Simulation summary

a (010)-oriented Al<sub>3</sub>Pt<sub>2</sub>La<sub>2</sub>Mg surface (space group Cm, monoclinic) (8.7 Å slab) was studied in r²SCAN, where its mean distance to the nearest neighbour equals 2.656 Å, its distance between the film's outermost nuclei equals 6.884 Å and its shortest distance between two atoms equals 2.473 Å.
Within GGA-PBEsol, substitutional nickel on the cobalt site (Ni<sub>Co</sub>) (site 2 of 4) in Pt<sub>2</sub>Co<sub>7</sub>Mn<sub>3</sub> (space group Pm, monoclinic) (site fraction 1/14) (remark: doubtful) is found to have a lattice constant a of 5.075 Å, a lattice constant b of 3.533 Å, a lattice constant c of 8.011 Å, a mean distance from the doped site to its 12 nearest neighbours of 2.524 Å and a change in volume per atom of 0.358 %.
InHf<sub>2</sub>Ba<sub>3</sub>O<sub>9</sub> (space group P-3m1, trigonal) was studied in r²SCAN, where its lattice constant a equals 5.940 Å and its lattice constant c equals 7.292 Å.
Within r²SCAN, the (110) surface of CoPd3 (space group P4/mmm) (5.7 Å film) is found to have a net moment of 0.81 μB/atom.
a (100)-oriented InPd<sub>2</sub>Ti<sub>2</sub> surface (space group P4/mbm, tetragonal) (7.4 Å slab) was studied in HSE, where its density of states within about 0.2 eV of the Fermi level equals 0.646 states/eV per atom.
Within GGA-PBEsol, Al2GeO5 (space group Cmcm) is found to have an energy of formation of -2.60 eV/atom.
a (100)-oriented NiPt<sub>2</sub>Co surface (space group I4/mmm, tetragonal) (5.7 Å slab) was studied in GGA-PBEsol, where its net moment equals 0.90 μB/atom.
A 2D form of MoSnSe<sub>4</sub> (space group Cm, monoclinic) (N = 4 layers) was studied in mBEEF, where its density of states within about 0.2 eV of the Fermi level equals 0.404 states/eV per atom.
The (100) surface of KTlCu2Cl4 (space group I222) (11.0 Å film) was studied in HSE, where its calculated smallest direct gap equals 3.860 eV.
MnLiNaBr<sub>4</sub> (space group I-4, tetragonal) was studied in r²SCAN (remark: doubtful: two programs disagree under PBEsol), where its mean electron mass equals 4.10 m_e.
Within DFT-LDA, a (110)-oriented ZnIrMnTi surface (space group F-43m, cubic) (8.5 Å slab) is found to have a calculated band gap of 0.00 eV.
Within HISS, a (100)-oriented PdCs<sub>2</sub>Te<sub>2</sub> surface (space group Immm, orthorhombic) (4.1 Å slab) is found to have a calculated band gap of 1.44 eV.
Bi<sub>2</sub>In<sub>3</sub>SbS<sub>6</sub> (space group Cm, monoclinic) was studied in r2SCAN+rVV10 (remark: doubtful), where its hole mass (harmonic mean over directions) equals 0.344 m_e.
Within PBEsol+DMFT, Ir<sub>2</sub>Fe (space group P-3m1, trigonal) is found to have a largest lasting moment of a d shell in the paramagnet of 1.775 μB, a largest instantaneous moment of a d shell of 2.399 μB and a mass enhancement of the quasiparticles of 2.800.
Ir<sub>3</sub>Mn (space group P6<sub>3</sub>/mmc, hexagonal) was studied in PBEsol+DMFT (remark: not the ground state), where its calculated band gap equals 0.00 eV.
Within rVV10, InSn<sub>2</sub>SbSe<sub>5</sub> (space group Cmc2<sub>1</sub>, orthorhombic) is found to have an energy of formation of -0.40 eV/atom.
Within HSE, a neutral vacancy on the silicon sublattice (V<sub>Si</sub>) (site 3 of 3) in ZnNi<sub>3</sub>Ca<sub>2</sub>Si<sub>4</sub> (space group P-4m2, tetragonal) (simulation box of 30 atoms) is found to have a density of states within about 0.4 eV of the Fermi level of 0.355 states/eV per atom.
Within HSE, a (010)-oriented LaHS<sub>2</sub> surface (space group P2<sub>1</sub>/m, monoclinic) (13.2 Å slab) is found to have an electron affinity of 2.44 eV.
a (11-20)-oriented InNiNb<sub>4</sub>C<sub>2</sub> surface (space group P-6m2, hexagonal) (6.2 Å slab) was studied in BLYP, where its work function equals 2.88 eV.
AgYBaTe<sub>3</sub> (space group Cmcm, orthorhombic) was studied in HSE, where its onset of strong absorption (10 per μm) equals 2.890 eV, its reflectance at 589 nm equals 26.61 %, its refractive index at 589 nm equals 3.128, its extinction coefficient at 589 nm equals 0.087, its refractive index at 193 nm equals 1.699 and its extinction coefficient at 193 nm equals 1.952.
Within HSE, substitutional tin on the phosphorus site (Sn<sub>P</sub>) in BSi<sub>2</sub>P (space group I-42d, tetragonal) (site fraction 1/16) is found to have a calculated widest gap near the Fermi level of 0.694 eV and a calculated gap between filled and empty levels of 0.000 eV.
N substituting for O in Fr2NiO2 (space group I4/mmm) (1 in 10) was studied in HLE17, where its net spin moment of the cell equals 11.01 μB and its largest spin moment on one atom equals 1.225 μB.
InTlNa<sub>2</sub>S<sub>4</sub> (space group P2/m, monoclinic) was studied in HSE, where its calculated widest gap near the Fermi level equals 1.588 eV and its calculated gap between filled and empty levels equals 1.588 eV.
Within r2SCAN+SOC, the neutral niobium self-interstitial (Nb<sub>i</sub>) in Ga<sub>2</sub>Nb<sub>5</sub>Sb (space group I4/mcm, tetragonal) (simulation box of 32 atoms) is found to have a density of states within about 0.4 eV of the Fermi level of 0.440 states/eV per atom.